Simulation summary

Crystal	Symmetry	System	Functional	Remark	Result
Hf3MoW2N6	R32	-	r2SCAN+SOC	-	near-Fermi-level density of states (DOS, window half-width ≈ 0.4 eV) 0.394 states/eV per atom
Ca3YAu4Li4	Cm	-	r2SCAN meta-GGA	-	near-Fermi-level density of states (DOS, window half-width ≈ 0.4 eV) 0.514 states/eV per atom; maximum phonon frequency at Γ (simulation cell) 383.3 cm⁻¹; CaAuLi–YAuLi mixing energy (Imm2 endmembers as reference) -4.319 meV per atom
orthorhombic TiNbPd4	Cmmm	-	HSE06 hybrid DFT	-	near-Fermi-level density of states (DOS, window half-width ≈ 0.4 eV) 0.329 states/eV per atom; maximum phonon frequency at Γ (simulation cell) 241.8 cm⁻¹
cubic CrCu3	Pm-3m	-	optB86b-vdW	-	near-Fermi-level density of states (DOS, window half-width ≈ 0.4 eV) 0.483 states/eV per atom; largest local magnetic moment (spin contribution) 3.435 Bohr magnetons
rhombohedral B6AlP5As2	R3m	-	HSE06 hybrid DFT	-	near-Fermi-level density of states (DOS, window half-width ≈ 0.4 eV) 0.106 states/eV per atom
triclinic WNb4	P-1	-	r2SCAN meta-GGA	-	near-Fermi-level density of states (DOS, window half-width ≈ 0.4 eV) 1.141 states/eV per atom
monoclinic Zr4Co4ZnAg	C2/m	-	AM05	-	near-Fermi-level density of states (DOS, window half-width ≈ 0.4 eV) 0.945 states/eV per atom
Te	Cmmm	-	r2SCAN+D3(BJ)	doubtful: the cell's symmetry or starting geometry may have kept it from a lower structure	near-Fermi-level density of states (DOS, window half-width ≈ 0.4 eV) 0.581 states/eV per atom
BaSrLa2Pt8	Immm	-	HSE06 hybrid DFT	-	near-Fermi-level density of states (DOS, window half-width ≈ 0.4 eV) 0.535 states/eV per atom
tetragonal TaV	P4/mmm	3/3 superlattice	r2SCAN meta-GGA	-	near-Fermi-level density of states (DOS, window half-width ≈ 0.4 eV) 1.394 states/eV per atom; intraband plasma frequency ω_p (isotropic average) 6.659 eV; bare in-plane plasma frequency ω_p,ab 7.251 eV; bare c-axis plasma frequency ω_p,c 5.278 eV; ρ_0λ averaged over transport directions 5.160 10⁻¹⁶ Ω m²; basal-plane ρλ 4.209 10⁻¹⁶ Ω m²
orthorhombic HfZn2Ga	F222	-	DFT (PBEsol)	-	near-Fermi-level density of states (DOS, window half-width ≈ 0.4 eV) 0.645 states/eV per atom; maximum phonon frequency at Γ (simulation cell) 197.1 cm⁻¹
trigonal ZrSi5C4Ge2	P3m1	-	MS1	-	near-Fermi-level density of states (DOS, window half-width ≈ 0.4 eV) 0.226 states/eV per atom
Ba2CaGaO	P4/mmm	-	vdW-DF3-opt1	-	near-Fermi-level density of states (DOS, window half-width ≈ 0.4 eV) 0.515 states/eV per atom
monoclinic Ti4NbWAl6	C2/m	-	HSE06 hybrid DFT	-	near-Fermi-level density of states (DOS, window half-width ≈ 0.4 eV) 0.497 states/eV per atom; Hill-averaged shear modulus G_H 71.91 GPa; E_Hill 184.2 GPa; ν_H 0.281; longitudinal sound velocity v_l (polycrystalline) 6.550 km s⁻¹; polycrystalline shear wave velocity 3.614 km s⁻¹
Y4Te3Se5	Fmm2	-	rev-vdW-DF2	-	near-Fermi-level density of states (DOS, window half-width ≈ 0.4 eV) 0.181 states/eV per atom
tetragonal Cr3WSb8	P422	under biaxial strain of -1.2% in the (110) plane	optB88-vdW	-	near-Fermi-level density of states (DOS, window half-width ≈ 0.4 eV) 0.631 states/eV per atom; DOS spin polarization near E_F 16.03 %; largest local magnetic moment (spin contribution) 3.225 Bohr magnetons